DFT results

## Al4SiC4 (space group P63mc, #186), Zn_i
the study of a defect in HSE06 (with r2SCAN's lattice and size correction) results
defect's donor level by HSE06, below the conduction-band bottom: 0.18 eV
defect's deepest level by HSE06, from the nearer band edge: 0.54 eV